Computed values

francium indium chloride (FrIn3Cl8) (space group P-3m1, trigonal) by r²SCAN+rVV10 shifted to the HSE06 gap -> absorption threshold for vertical transitions at α = 1 μm⁻¹ 3.70 eV, calculated absorption edge offset above Eg 0.27 eV, absorption threshold for vertical transitions at α = 10 μm⁻¹ 4.06 eV, coefficient of direct absorption for 589 nm light 0.00 per μm, ideal solar cell efficiency η (thickness L = 0.5 μm, direct absorption) 0.5 %
barium hafnium oxide (Ba4Hf3O10) (space group I4/mmm, tetragonal) by r²SCAN shifted to the HSE06 gap -> absorption threshold for vertical transitions at α = 1 μm⁻¹ 5.39 eV, calculated absorption edge offset above Eg 0.20 eV, absorption threshold for vertical transitions at α = 10 μm⁻¹ 6.06 eV, coefficient of direct absorption for 589 nm light 0.00 per μm, ideal solar cell efficiency η (thickness L = 0.5 μm, direct absorption) 0.0 %
GeO5SrZr (space group C2/c, monoclinic) by r²SCAN shifted to the HSE06 gap -> absorption threshold for vertical transitions at α = 1 μm⁻¹ 5.91 eV, calculated absorption edge offset above Eg 0.41 eV, absorption threshold for vertical transitions at α = 10 μm⁻¹ 6.52 eV, coefficient of direct absorption for 589 nm light 0.00 per μm, ideal solar cell efficiency η (thickness L = 0.5 μm, direct absorption) 0.0 %
potassium iron fluoride (KFeF4) (space group Pnma, orthorhombic) by r²SCAN+U shifted to the HSE06 gap -> absorption threshold for vertical transitions at α = 1 μm⁻¹ 4.97 eV, calculated absorption edge offset above Eg 0.03 eV, absorption threshold for vertical transitions at α = 10 μm⁻¹ 5.81 eV, coefficient of direct absorption for 589 nm light 0.00 per μm, ideal solar cell efficiency η (thickness L = 0.5 μm, direct absorption) 0.0 %
NaRhGeO4 (space group Imma) by r²SCAN shifted to the HSE06 gap -> absorption threshold for vertical transitions at α = 1 μm⁻¹ 3.80 eV, calculated absorption edge offset above Eg 0.37 eV, absorption threshold for vertical transitions at α = 10 μm⁻¹ 3.92 eV, coefficient of direct absorption for 589 nm light 0.00 per μm, ideal solar cell efficiency η (thickness L = 0.5 μm, direct absorption) 0.3 %
C14H11CrNO2 (space group P-1, triclinic) by r²SCAN+rVV10 shifted to the HSE06 gap -> absorption threshold for vertical transitions at α = 1 μm⁻¹ 2.80 eV, calculated absorption edge offset above Eg 0.03 eV, absorption threshold for vertical transitions at α = 10 μm⁻¹ 2.81 eV, coefficient of direct absorption for 589 nm light 0.00 per μm, ideal solar cell efficiency η (thickness L = 0.5 μm, direct absorption) 7.0 %
As4KN3O6 (space group P6/mmm, hexagonal) by r²SCAN shifted to the HSE06 gap -> absorption threshold for vertical transitions at α = 1 μm⁻¹ 4.56 eV, calculated absorption edge offset above Eg 0.44 eV, absorption threshold for vertical transitions at α = 10 μm⁻¹ 5.01 eV, coefficient of direct absorption for 589 nm light 0.00 per μm, ideal solar cell efficiency η (thickness L = 0.5 μm, direct absorption) 0.0 %
thallium erbium magnesium bromide (TlErMgBr6) (space group P-31c, trigonal) by r²SCAN+rVV10 shifted to the HSE06 gap (remark: 4f levels left out) -> absorption threshold for vertical transitions at α = 1 μm⁻¹ 4.91 eV, calculated absorption edge offset above Eg 0.31 eV, absorption threshold for vertical transitions at α = 10 μm⁻¹ 5.07 eV, coefficient of direct absorption for 589 nm light 0.00 per μm, ideal solar cell efficiency η (thickness L = 0.5 μm, direct absorption) 0.0 %
rubidium yttrium beryllium fluoride (RbYBe2F8) (space group C2/m, monoclinic) by r²SCAN shifted to the HSE06 gap -> absorption threshold for vertical transitions at α = 1 μm⁻¹ 9.02 eV, calculated absorption edge offset above Eg 0.15 eV, absorption threshold for vertical transitions at α = 10 μm⁻¹ 10.47 eV, coefficient of direct absorption for 589 nm light 0.00 per μm, ideal solar cell efficiency η (thickness L = 0.5 μm, direct absorption) 0.0 %
sodium lanthanum niobium oxide (NaLaNb4O12) (space group I4/mmm, tetragonal) by r²SCAN shifted to the HSE06 gap -> absorption threshold for vertical transitions at α = 1 μm⁻¹ 3.55 eV, calculated absorption edge offset above Eg 0.72 eV, absorption threshold for vertical transitions at α = 10 μm⁻¹ 4.26 eV, coefficient of direct absorption for 589 nm light 0.00 per μm, ideal solar cell efficiency η (thickness L = 0.5 μm, direct absorption) 1.1 %
CaGe3Cl8 (space group Cm) by r²SCAN+rVV10 shifted to the HSE06 gap -> absorption threshold for vertical transitions at α = 1 μm⁻¹ 3.03 eV, calculated absorption edge offset above Eg 0.04 eV, absorption threshold for vertical transitions at α = 10 μm⁻¹ 3.06 eV, coefficient of direct absorption for 589 nm light 0.00 per μm, ideal solar cell efficiency η (thickness L = 0.5 μm, direct absorption) 4.1 %
Br2CdITl (space group P2_1/m, monoclinic) by r²SCAN shifted to the HSE06 gap + spin-orbit coupling -> absorption threshold for vertical transitions at α = 1 μm⁻¹ 3.64 eV, calculated absorption edge offset above Eg 0.50 eV, absorption threshold for vertical transitions at α = 10 μm⁻¹ 3.88 eV, coefficient of direct absorption for 589 nm light 0.00 per μm, ideal solar cell efficiency η (thickness L = 0.5 μm, direct absorption) 1.0 %
RbPu(CO3)2 (space group C2/c) by r²SCAN shifted to the HSE06 gap -> absorption threshold for vertical transitions at α = 1 μm⁻¹ 3.64 eV, calculated absorption edge offset above Eg 0.01 eV, absorption threshold for vertical transitions at α = 10 μm⁻¹ 5.51 eV, coefficient of direct absorption for 589 nm light 0.00 per μm, ideal solar cell efficiency η (thickness L = 0.5 μm, direct absorption) 0.5 %
rubidium lanthanum magnesium selenide (RbLaMgSe3) (space group Cmcm, orthorhombic) by r²SCAN+rVV10 shifted to the HSE06 gap -> absorption threshold for vertical transitions at α = 1 μm⁻¹ 3.51 eV, calculated absorption edge offset above Eg 0.16 eV, absorption threshold for vertical transitions at α = 10 μm⁻¹ 3.85 eV, coefficient of direct absorption for 589 nm light 0.00 per μm, ideal solar cell efficiency η (thickness L = 0.5 μm, direct absorption) 1.2 %
silver niobium oxide (Ag2Nb4O11) (space group R-3c, rhombohedral) by r²SCAN shifted to the HSE06 gap -> absorption threshold for vertical transitions at α = 1 μm⁻¹ 3.66 eV, calculated absorption edge offset above Eg 0.09 eV, absorption threshold for vertical transitions at α = 10 μm⁻¹ 3.74 eV, coefficient of direct absorption for 589 nm light 0.00 per μm, ideal solar cell efficiency η (thickness L = 0.5 μm, direct absorption) 0.7 %
C2H4N3O4PZn (space group Pca2_1, orthorhombic) by r²SCAN+rVV10 shifted to the HSE06 gap -> absorption threshold for vertical transitions at α = 1 μm⁻¹ 6.88 eV, calculated absorption edge offset above Eg 0.05 eV, absorption threshold for vertical transitions at α = 10 μm⁻¹ 6.94 eV, coefficient of direct absorption for 589 nm light 0.00 per μm, ideal solar cell efficiency η (thickness L = 0.5 μm, direct absorption) 0.0 %
AuO8RbSe2 (space group P-1, triclinic) by r²SCAN shifted to the HSE06 gap -> absorption threshold for vertical transitions at α = 1 μm⁻¹ 4.13 eV, calculated absorption edge offset above Eg 0.50 eV, absorption threshold for vertical transitions at α = 10 μm⁻¹ 4.21 eV, coefficient of direct absorption for 589 nm light 0.00 per μm, ideal solar cell efficiency η (thickness L = 0.5 μm, direct absorption) 0.1 %
barium europium fluoride (BaEuF5) (space group C2/c, monoclinic) by r²SCAN shifted to the HSE06 gap -> absorption threshold for vertical transitions at α = 1 μm⁻¹ 5.32 eV, calculated absorption edge offset above Eg 0.02 eV, absorption threshold for vertical transitions at α = 10 μm⁻¹ 6.90 eV, coefficient of direct absorption for 589 nm light 0.00 per μm, ideal solar cell efficiency η (thickness L = 0.5 μm, direct absorption) 0.0 %
tetragonal Gd2Mo3O12 by r²SCAN shifted to the HSE06 gap -> absorption threshold for vertical transitions at α = 1 μm⁻¹ 5.25 eV, calculated absorption edge offset above Eg 0.16 eV, absorption threshold for vertical transitions at α = 10 μm⁻¹ 5.57 eV, coefficient of direct absorption for 589 nm light 0.00 per μm, ideal solar cell efficiency η (thickness L = 0.5 μm, direct absorption) 0.0 %
Rb2GdTmO4 (space group P-3m1) by r²SCAN shifted to the HSE06 gap (remark: 4f levels left out) -> absorption threshold for vertical transitions at α = 1 μm⁻¹ 5.38 eV, calculated absorption edge offset above Eg 0.18 eV, absorption threshold for vertical transitions at α = 10 μm⁻¹ 5.67 eV, coefficient of direct absorption for 589 nm light 0.00 per μm, ideal solar cell efficiency η (thickness L = 0.5 μm, direct absorption) 0.0 %
C11H14O3S2 (space group P2_1, monoclinic) by r²SCAN+rVV10 shifted to the HSE06 gap -> absorption threshold for vertical transitions at α = 1 μm⁻¹ 4.32 eV, calculated absorption edge offset above Eg 0.08 eV, absorption threshold for vertical transitions at α = 10 μm⁻¹ 4.43 eV, coefficient of direct absorption for 589 nm light 0.00 per μm, ideal solar cell efficiency η (thickness L = 0.5 μm, direct absorption) 0.0 %
BaNi4O16SrV4 (space group I-4c2, tetragonal) by r²SCAN+U shifted to the HSE06 gap -> absorption threshold for vertical transitions at α = 1 μm⁻¹ 4.39 eV, calculated absorption edge offset above Eg 0.06 eV, absorption threshold for vertical transitions at α = 10 μm⁻¹ 4.50 eV, coefficient of direct absorption for 589 nm light 0.00 per μm, ideal solar cell efficiency η (thickness L = 0.5 μm, direct absorption) 0.0 %
C9H14ClNO4 (space group P-1, triclinic) by r²SCAN+rVV10 shifted to the HSE06 gap -> absorption threshold for vertical transitions at α = 1 μm⁻¹ 5.54 eV, calculated absorption edge offset above Eg 0.11 eV, absorption threshold for vertical transitions at α = 10 μm⁻¹ 5.54 eV, coefficient of direct absorption for 589 nm light 0.00 per μm, ideal solar cell efficiency η (thickness L = 0.5 μm, direct absorption) 0.0 %
rubidium cobalt fluoride (Rb2CoF4) (space group I4/mmm, tetragonal) by r²SCAN+U shifted to the HSE06 gap -> absorption threshold for vertical transitions at α = 1 μm⁻¹ 6.39 eV, calculated absorption edge offset above Eg 1.31 eV, absorption threshold for vertical transitions at α = 10 μm⁻¹ 7.13 eV, coefficient of direct absorption for 589 nm light 0.00 per μm, ideal solar cell efficiency η (thickness L = 0.5 μm, direct absorption) 0.0 %